Computed values

Task: estimate the DFT-r2SCAN result for the (010) surface of Ag2HgGeS4 (space group Pc).
Answer: ionization energy 5.94 eV

Task: estimate the r²SCAN's bands fitted to HSE06's (with spin-orbit coupling) result for GaLaSe<sub>2</sub> (space group Pm) (temperature: 600, bands: hse06, doping: 19).
Answer: bandgap of the input band structure (HSE06 with spin-orbit coupling, negative if the bands overlap) 0.96 eV

Task: estimate the r²SCAN+rVV10, for the best-conducting or the mean polarisation result for GaIn<sub>2</sub>Na (space group Pnma).
Answer: energy of the lowest-lying plasmon mode for the most conducting or the mean polarization 11.44 eV

Task: estimate the DFT-r2SCAN result for Zr<sub>5</sub>O<sub>2</sub>N (310) (space group C2/c).
Answer: γ<sub>surf</sub> 1.90 J m⁻²

Q: What does DFT-HSE06 give for AuRb<sub>3</sub>Ge<sub>4</sub> (space group Pmmn)?
A: The computed lowest direct bandgap is 1.49 eV.

Task: estimate the DFT-r2SCAN result for Ir<sub>3</sub>Th<sub>7</sub> (space group P6<sub>3</sub>mc).
Answer: K<sub>0</sub> 80 GPa

Task: estimate the the bands' velocities (r²SCAN, with PBEsol's spin-orbit correction) result for HgBe<sub>2</sub>Zr<sub>2</sub> (space group Cmmm) (spin-orbit: if heavy).
Answer: plasma energy ħω_p calculated with r2SCAN, including any SOC shift 3.33 eV

Task: estimate the r²SCAN+rVV10 result for Th2NdAs3 (space group Immm).
Answer: density ρ 8.54 g/cm^3, ΔE vs. competing phases 0 meV per atom and density of states at the Fermi level 0.46 per eV per atom

Q: What does Boltzmann equation in r²SCAN+U give for VMnLiO<sub>4</sub> (space group Cmcm) (remark: without scattering by spins)?
A: The κ<sub>lat</sub> anisotropy ratio (max/min) at room temperature from BTE calculations using r2SCAN with a Hubbard U correction is 1.25, the lowest directional κ<sub>L</sub> at room temperature (r2SCAN+U, phonon BTE) is 5.57 W m⁻¹ K⁻¹, the average lattice thermal conductivity at room temperature from the Boltzmann transport equation with r2SCAN+U is 6.21 W m⁻¹ K⁻¹ and the mean phonon thermal conductivity κ<sub>ph</sub> at room temperature and 50 nm grain size calculated using r2SCAN with a Hubbard U correction is 4.0 W m⁻¹ K⁻¹.

Task: estimate the DFT-r2SCAN result for the (102) surface of MgGa2GeN4 (space group I-42m).
Answer: γ<sub>surf</sub> 2.03 J m⁻²

Task: estimate the a learned potential, in random cells that it relaxed and DFT didn't result for TaInBa<sub>4</sub>O<sub>8</sub> (space group Cmmm) (pair: In Ta).
Answer: ordering energy ΔE<sub>ord</sub> from a machine-learned interatomic potential, in cells optimised with that potential and not with DFT 20 meV per atom

Task: estimate the r²SCAN+rVV10 result for Nb<sub>3</sub>SeS<sub>3</sub> (10-10) (space group P6<sub>3</sub>/m).
Answer: γ<sub>surf</sub> 0.86 J m⁻²

Task: estimate the vdW-DF3-opt2 result for NbTeSe (space group P6<sub>3</sub>mc).
Answer: net spin moment 0.00 Bohr magnetons per atom

Task: estimate the r²SCAN+rVV10 result for Cu2ZnSiTeSe3 (space group Cm).
Answer: lattice thermal conductivity κ<sub>a</sub> at room temperature from r2SCAN BTE calculations 6.15 W m⁻¹ K⁻¹, r2SCAN lattice thermal conductivity κ<sub>L</sub> in the b direction at room temperature from the phonon Boltzmann equation 5.42 W m⁻¹ K⁻¹, lattice thermal conductivity along the c axis at room temperature (BTE, r2SCAN) 5.77 W m⁻¹ K⁻¹, Λ<sub>50</sub> at room temperature (phonon BTE, r2SCAN) 137.3 nm, average LTC at room temperature excluding isotope scattering, from r2SCAN Boltzmann transport calculations 5.77 W m⁻¹ K⁻¹ and r2SCAN BTE 4ph share of heat-carrying phonon scattering at room temperature 12.8 %

Task: estimate the DFT-r2SCAN result for Ti<sub>2</sub>PbCaO<sub>6</sub> (space group Amm2).
Answer: net spin moment 0.00 Bohr magnetons per atom

Q: What does DD-r²SCANH with spin-orbit coupling give for YSc(BO3)2 (space group R-3)?
A: The DD-r2SCANH minimum direct gap minus fundamental gap is 0.00 eV.